First-principles data

formula; symmetry; system; functional; remark; result
rhombohedral N8 Si3 Zr3; R3; (0001)-plane biaxial strain: -1.2%; PET-OMAD-S (machine-learned potential); -; "elastic strain energy 2.258 meV atom⁻¹; average of the two in-plane principal stresses (tension taken as positive) -3.458 GPa"
Sr2WO5; Pnma; +2% biaxial strain in the (001) plane; GGA-PBE; -; "elastic strain energy 4.236 meV atom⁻¹; average of the two in-plane principal stresses (tension taken as positive) 2.253 GPa"
monoclinic N2 O1 Si1 Ti1; Cc; (001)-plane biaxial strain: -1.2%; MACE-MPA-0+D3(BJ) (machine-learned potential); doubtful: it relaxed to a cell whose proportions differ from the given one's by over 8%; "elastic strain energy 2.811 meV atom⁻¹; average of the two in-plane principal stresses (tension taken as positive) -2.733 GPa"
rhombohedral Ge7 Si3; R3m; uniaxial strain ε = +4.5% along [0001]; Tersoff (force field); -; "elastic strain energy 20.95 meV atom⁻¹; longitudinal stress in uniaxial tension (+) or compression (−) 6.696 GPa"
Hf2ZrTiN4; Cmmm; +5.4% shear strain between [001] and [010]; PET-OMAD-S (machine-learned potential); -; "elastic strain energy 10.64 meV atom⁻¹; shear stress component 5.675 GPa"
rhombohedral C3 Hf1 N1 Zr3; R3m; (0001)-plane biaxial strain: +1.6%; PET-OMAD-S (machine-learned potential); -; "elastic strain energy 8.470 meV atom⁻¹; average of the two in-plane principal stresses (tension taken as positive) 6.809 GPa"
14H-silicon carbide; -; (0001)-plane biaxial strain: +1.6%; MACE-MPA-0 (machine-learned potential); -; "elastic strain energy 9.468 meV atom⁻¹; average of the two in-plane principal stresses (tension taken as positive) 8.759 GPa"
zinc-blende AlAs; F-43m; -1% biaxial strain in the (001) plane; PET-OMat-S (machine-learned potential); -; "elastic strain energy 1.688 meV atom⁻¹; average of the two in-plane principal stresses (tension taken as positive) -1.128 GPa"
hexagonal C2 Si1 Sn1; P6_3mc; ε = +1.5% along [11-20], all other strain components zero; SevenNet-l3i5 (machine-learned potential); -; "elastic strain energy 2.527 meV atom⁻¹; longitudinal stress in uniaxial tension (+) or compression (−) 4.021 GPa"
rhombohedral Al1 N4 Sc1 Y2; R3m; [1-100]–[11-20] shear strain: +4.5%; GGA-PBEsol; -; "elastic strain energy 8.036 meV atom⁻¹; shear stress component 4.779 GPa"
trigonal Al1 Co1 Ni1; P3m1; (10-10)-plane biaxial strain: -1.5%; GGA-PBEsol; doubtful; elastic strain energy 4.976 meV atom⁻¹
hexagonal C2 Te1 Zn5; P-62m; (0001)-plane biaxial strain: -3%; PBE+D3; -; "elastic strain energy 16.74 meV atom⁻¹; average of the two in-plane principal stresses (tension taken as positive) -5.670 GPa"